| Compound | Case | Functional | Remark | Eb (positive if bound) vs. interstitial H 5.3 Å into amorphous In3GaZn2O8, EF at the valence band maximum of amorphous In3GaZn2O8 [eV] | Hydrogen binding energy with respect to interstitial H 5.3 Å into amorphous In3GaZn2O8 (positive = bound), Fermi level in the middle of the amorphous In3GaZn2O8 band gap [eV] | Hydrogen binding energy with respect to interstitial H 5.3 Å into amorphous In3GaZn2O8 (positive = bound), Fermi level at the conduction-band minimum of amorphous In3GaZn2O8 [eV] |
|---|---|---|---|---|---|---|
| Sn_In + H near the interface of amorphous Al2O3 on amorphous In3GaZn2O8 | z = 6.6 Å into amorphous In3GaZn2O8, with z = 0 at interface 1 | HSE06 | one site in one model; not checked against measurements | -0.66 | -0.66 | -0.66 |